Relaxed structures from a DFT study of Al on Hf's site next to interstitial H in HfO2 (Pca21)

They can include metastable forms, forms that only their symmetry keeps from distorting, and reference structures, such as a clean host or a free molecule. Many lattices were held, and may come from another functional. Learned potentials proposed many of the starting structures, and made any amorphous part.

A supercell with the defect (1 Al, 1 H, 31 Hf and 64 O atoms), relaxed in r2SCAN:
97
Lattice="10.4922 0 0 0 5.0301 10.1176 5.2461 -10.0602 0" pbc="T T T"
Hf 8.067 -6.206 0.001
Hf 5.431 -3.874 0.019
Hf 2.833 -1.187 -0.001
Hf 8.061 -1.127 0.04
Hf 10.726 -8.881 0.076
O 9.461 0.081 1.123
O 11.931 -5.273 1.28
O 6.68 -5.225 1.281
O 4.041 -4.991 1.278
O 9.298 -4.847 1.262
O 1.496 -0.179 1.255
O 4.084 0.157 1.28
O 6.77 -0.11 1.363
H 14.371 -8.251 1.636
O 5.914 -7.899 1.791
O 8.571 -7.203 1.814
O 5.943 -2.871 1.819
O 11.199 -2.868 1.803
O 3.359 -2.216 1.802
O 8.584 -2.184 1.807
O 11.186 -7.925 1.93
O 13.753 -7.534 1.884
Hf 10.323 -6.211 2.546
Hf 12.936 -3.865 2.531
Hf 7.713 -3.845 2.527
Hf 5.097 -1.172 2.549
Hf 10.31 -1.15 2.511
Hf 2.455 1.173 2.532
Hf 5.138 -6.205 2.587
Al 7.373 1.184 2.798
O 8.944 0.248 3.657
O 6.461 -5.201 3.798
O 11.694 -5.209 3.805
O 3.832 -4.84 3.782
O 9.075 -4.822 3.803
O 1.173 -0.169 3.785
O 6.4 -0.126 3.824
O 3.797 0.192 3.808
O 7.133 -7.867 4.321
O 12.4 -2.855 4.333
O 7.146 -2.827 4.33
O 12.373 -7.881 4.375
O 9.765 -7.181 4.365
O 15.034 -7.162 4.372
O 4.534 -2.151 4.361
O 9.773 -2.122 4.352
Hf 8.021 -1.114 5.015
Hf 10.617 1.177 5.032
Hf 8.032 -6.199 5.07
Hf 13.265 -6.201 5.063
Hf 5.409 -3.84 5.071
Hf 10.644 -3.831 5.058
Hf 2.771 -1.168 5.068
Hf 5.372 1.198 5.112
O 6.645 -5.21 6.309
O 11.879 -5.224 6.338
O 9.271 -4.829 6.327
O 14.505 -4.832 6.302
O 6.633 -0.193 6.341
O 11.871 -0.193 6.315
O 4 0.191 6.344
O 9.253 0.202 6.283
O 5.94 -2.879 6.9
O 11.191 -2.862 6.866
O 3.319 -2.164 6.881
O 8.571 -2.154 6.865
O 0.698 2.158 6.854
O 5.93 2.164 6.915
O 3.323 2.872 6.882
O 8.555 2.866 6.87
Hf 10.326 -6.181 7.614
Hf 15.556 -6.21 7.567
Hf 7.731 -3.859 7.574
Hf 12.943 -3.864 7.586
Hf 5.076 -1.177 7.603
Hf 10.309 -1.175 7.577
Hf 2.438 1.175 7.584
Hf 7.686 1.183 7.611
O 6.507 -5.268 8.82
O 14.353 -4.836 8.804
O 9.095 0.18 8.834
O 11.727 -5.231 8.898
O 9.113 -4.833 8.864
O 6.465 -0.204 8.871
O 11.723 -0.204 8.851
O 3.839 0.188 8.861
O 7.216 -2.87 9.386
O 12.425 -2.866 9.391
O 4.544 -2.183 9.426
O 9.832 -2.163 9.434
O 1.937 2.146 9.411
O 7.179 2.154 9.438
O 4.564 2.848 9.406
O 9.792 2.84 9.363
Hf 5.487 -3.903 10.036
Hf 13.274 -1.176 10.076
Hf 10.665 1.183 10.113

A supercell with the defect (1 Al, 1 H, 31 Hf and 64 O atoms), relaxed in HSE06:
97
Lattice="10.4922 0 0 0 5.0301 10.1176 5.2461 -10.0602 0" pbc="T T T"
Hf 8.068 -6.21 0.008
Hf 5.433 -3.87 0.027
Hf 10.666 -3.843 0.003
Hf 2.833 -1.191 0.006
Hf 8.061 -1.128 0.047
Hf 10.728 -8.878 0.084
O 9.474 0.069 1.121
O 11.944 -5.26 1.284
O 6.695 -5.213 1.285
O 4.056 -5.005 1.278
O 9.312 -4.858 1.264
O 1.51 -0.166 1.256
O 4.097 0.144 1.28
O 6.777 -0.104 1.364
H 14.373 -8.26 1.642
O 5.917 -7.888 1.781
O 8.577 -7.214 1.804
O 5.951 -2.861 1.809
O 11.207 -2.856 1.792
O 3.366 -2.228 1.791
O 8.592 -2.195 1.795
O 11.189 -7.914 1.917
O 13.758 -7.543 1.882
Hf 12.934 -3.86 2.542
Hf 7.712 -3.839 2.536
Hf 10.306 -1.153 2.518
Hf 2.454 1.177 2.54
Hf 5.139 -6.206 2.596
Hf 10.323 -6.213 2.554
Hf 5.095 -1.177 2.557
Al 7.369 1.183 2.8
O 8.931 0.233 3.659
O 6.449 -5.189 3.801
O 11.68 -5.198 3.81
O 3.818 -4.851 3.783
O 9.062 -4.832 3.806
O 1.157 -0.156 3.787
O 6.385 -0.118 3.829
O 3.781 0.18 3.809
O 7.125 -7.854 4.308
O 7.137 -2.815 4.318
O 12.389 -2.844 4.323
O 9.763 -2.135 4.34
O 12.364 -7.872 4.368
O 9.755 -7.193 4.354
O 15.028 -7.17 4.365
O 4.523 -2.163 4.35
Hf 8.022 -1.116 5.021
Hf 10.62 1.184 5.043
Hf 8.033 -6.202 5.077
Hf 13.265 -6.206 5.069
Hf 5.409 -3.836 5.079
Hf 10.642 -3.827 5.066
Hf 2.771 -1.173 5.077
Hf 5.373 1.203 5.121
O 6.659 -5.199 6.311
O 11.892 -5.213 6.343
O 9.283 -4.839 6.331
O 14.518 -4.843 6.305
O 6.646 -0.181 6.346
O 11.885 -0.182 6.32
O 4.013 0.18 6.347
O 9.268 0.19 6.285
O 0.708 2.169 6.845
O 5.949 -2.868 6.888
O 11.201 -2.851 6.856
O 3.329 -2.176 6.87
O 8.582 -2.165 6.853
O 5.94 2.175 6.905
O 3.333 2.859 6.868
O 8.565 2.855 6.859
Hf 10.327 -6.184 7.622
Hf 15.556 -6.213 7.575
Hf 7.733 -3.856 7.579
Hf 12.945 -3.861 7.593
Hf 5.078 -1.181 7.61
Hf 10.308 -1.18 7.585
Hf 2.44 1.178 7.591
Hf 7.686 1.188 7.62
O 6.496 -5.256 8.821
O 14.342 -4.847 8.806
O 9.083 0.169 8.836
O 11.718 -5.221 8.902
O 9.099 -4.848 8.863
O 6.453 -0.193 8.875
O 11.713 -0.196 8.857
O 3.826 0.176 8.862
O 7.207 -2.859 9.373
O 12.417 -2.855 9.383
O 4.536 -2.194 9.414
O 9.823 -2.175 9.422
O 1.929 2.157 9.399
O 7.171 2.164 9.428
O 4.556 2.836 9.394
O 9.785 2.83 9.352
Hf 5.49 -3.899 10.042
Hf 13.275 -1.176 10.082

A supercell with the defect (1 Al, 1 H, 31 Hf and 64 O atoms), relaxed in PBEsol:
97
Lattice="10.4922 0 0 0 5.0301 10.1176 5.2461 -10.0602 0" pbc="T T T"
Hf 8.067 -6.204 0
Hf 5.431 -3.875 0.018
Hf 8.06 -1.125 0.036
Hf 10.723 -8.883 0.07
O 9.445 0.107 1.138
O 11.929 -5.271 1.284
O 6.678 -5.227 1.285
O 4.038 -4.988 1.285
O 9.295 -4.843 1.267
O 1.485 -0.185 1.258
O 4.073 0.163 1.283
O 6.757 -0.118 1.363
H 14.364 -8.283 1.607
O 5.921 -7.901 1.785
O 8.572 -7.2 1.814
O 5.942 -2.874 1.82
O 11.199 -2.869 1.804
O 3.36 -2.212 1.8
O 8.585 -2.177 1.807
O 11.187 -7.924 1.921
O 13.768 -7.527 1.875
Hf 10.322 -6.208 2.544
Hf 12.937 -3.865 2.529
Hf 7.712 -3.845 2.526
Hf 5.097 -1.17 2.545
Hf 10.31 -1.146 2.508
Hf 2.455 1.172 2.528
Hf 5.135 -6.211 2.583
Al 7.378 1.186 2.796
O 8.956 0.25 3.671
O 6.463 -5.204 3.801
O 11.696 -5.21 3.81
O 3.834 -4.839 3.787
O 9.077 -4.82 3.808
O 1.18 -0.174 3.788
O 6.405 -0.133 3.831
O 3.802 0.195 3.812
O 7.133 -7.87 4.319
O 12.402 -2.858 4.332
O 7.149 -2.832 4.331
O 9.776 -2.12 4.35
O 12.373 -7.879 4.38
O 9.766 -7.18 4.363
O 15.034 -7.162 4.372
O 4.535 -2.149 4.358
Hf 8.024 -1.117 5.017
Hf 10.618 1.172 5.03
Hf 8.033 -6.199 5.066
Hf 13.267 -6.197 5.064
Hf 5.41 -3.842 5.066
Hf 10.646 -3.831 5.055
Hf 2.774 -1.168 5.066
Hf 5.372 1.196 5.111
O 6.643 -5.213 6.313
O 11.878 -5.224 6.342
O 9.27 -4.829 6.331
O 14.505 -4.83 6.309
O 6.633 -0.195 6.348
O 11.869 -0.195 6.319
O 3.999 0.191 6.349
O 9.252 0.203 6.293
O 5.941 -2.882 6.898
O 11.192 -2.863 6.865
O 3.32 -2.163 6.878
O 8.573 -2.153 6.862
O 0.697 2.155 6.854
O 5.93 2.161 6.915
O 3.323 2.873 6.88
O 8.555 2.869 6.872
Hf 10.325 -6.181 7.61
Hf 15.556 -6.209 7.565
Hf 7.729 -3.86 7.57
Hf 12.942 -3.864 7.585
Hf 5.075 -1.177 7.602
Hf 10.309 -1.174 7.576
Hf 2.437 1.173 7.582
Hf 7.685 1.182 7.61
O 6.512 -5.271 8.822
O 14.356 -4.835 8.811
O 9.097 0.184 8.841
O 11.729 -5.233 8.9
O 9.116 -4.831 8.868
O 6.467 -0.205 8.876
O 11.725 -0.206 8.856
O 3.841 0.19 8.866
O 7.217 -2.872 9.384
O 12.425 -2.869 9.39
O 4.545 -2.182 9.423
O 9.831 -2.16 9.432
O 1.937 2.145 9.41
O 7.179 2.153 9.439
O 9.793 2.847 9.368
O 4.564 2.851 9.406
Hf 5.49 -3.903 10.032
Hf 13.276 -1.176 10.077
Hf 10.667 1.182 10.113
Hf 2.833 3.844 10.114

A supercell with the defect (1 Al, 1 H, 31 Hf and 64 O atoms), relaxed in RPBE:
97
Lattice="10.4922 0 0 0 5.0301 10.1176 5.2461 -10.0602 0" pbc="T T T"
Hf 5.43 -3.877 0.01
Hf 8.059 -1.124 0.029
Hf 10.726 -8.885 0.065
O 9.42 0.127 1.138
O 1.466 -0.201 1.249
O 11.915 -5.288 1.272
O 6.662 -5.243 1.274
O 4.02 -4.972 1.277
O 9.281 -4.831 1.258
O 4.057 0.18 1.274
O 6.745 -0.131 1.357
H 14.347 -8.257 1.605
O 5.912 -7.915 1.807
O 8.56 -7.185 1.834
O 5.926 -2.892 1.84
O 11.183 -2.885 1.825
O 3.345 -2.192 1.82
O 8.569 -2.163 1.826
O 11.184 -7.944 1.946
O 13.757 -7.516 1.888
Hf 10.326 -6.211 2.535
Hf 7.713 -3.85 2.516
Hf 12.939 -3.867 2.518
Hf 5.099 -1.165 2.534
Hf 10.308 -1.141 2.497
Hf 2.456 1.168 2.519
Hf 5.133 -6.208 2.571
Al 7.391 1.179 2.797
O 8.968 0.269 3.659
O 6.479 -5.221 3.789
O 11.714 -5.227 3.798
O 3.85 -4.825 3.777
O 9.094 -4.808 3.796
O 1.196 -0.19 3.777
O 6.426 -0.146 3.819
O 3.821 0.209 3.802
O 7.152 -7.893 4.343
O 9.785 -7.162 4.386
O 15.05 -7.146 4.389
O 7.168 -2.853 4.352
O 12.421 -2.876 4.352
O 4.554 -2.13 4.378
O 9.794 -2.1 4.369
O 7.147 2.161 4.394
Hf 10.647 -3.833 5.045
Hf 8.023 -1.117 5.01
Hf 10.615 1.167 5.017
Hf 8.033 -6.198 5.059
Hf 13.267 -6.196 5.056
Hf 5.41 -3.845 5.056
Hf 2.774 -1.164 5.056
Hf 5.375 1.191 5.099
O 6.628 -5.227 6.303
O 11.862 -5.238 6.33
O 9.256 -4.814 6.319
O 14.489 -4.815 6.298
O 6.617 -0.21 6.336
O 11.853 -0.208 6.306
O 3.984 0.207 6.337
O 9.236 0.219 6.283
O 5.925 -2.899 6.919
O 11.174 -2.88 6.883
O 3.303 -2.144 6.899
O 8.554 -2.135 6.885
O 0.678 2.138 6.872
O 5.913 2.144 6.933
O 3.305 2.893 6.904
O 8.537 2.887 6.892
Hf 10.324 -6.178 7.602
Hf 15.556 -6.207 7.556
Hf 7.728 -3.861 7.565
Hf 12.941 -3.866 7.575
Hf 5.075 -1.175 7.593
Hf 10.309 -1.172 7.568
Hf 2.435 1.173 7.573
Hf 7.685 1.179 7.601
O 6.523 -5.284 8.813
O 14.369 -4.82 8.801
O 11.737 -0.217 8.843
O 9.111 0.199 8.831
O 11.742 -5.245 8.889
O 9.132 -4.813 8.86
O 6.482 -0.219 8.865
O 3.856 0.206 8.856
O 7.232 -2.89 9.407
O 12.44 -2.883 9.405
O 4.561 -2.164 9.445
O 1.953 2.128 9.432
O 4.581 2.869 9.427
O 9.808 2.864 9.387
O 9.848 -2.143 9.454
O 7.194 2.137 9.458
Hf 5.484 -3.906 10.028
Hf 8.067 -1.173 10.109
Hf 13.275 -1.174 10.066
Hf 10.666 1.18 10.107
Hf 2.832 3.848 10.106
